When CaO2 (C2/c) is calculated with HSE06, the calculated band gap is 5.17 eV.
When AlSiCN (P3m1) is calculated with r²SCAN+rVV10, the calculated band gap is 3.83 eV.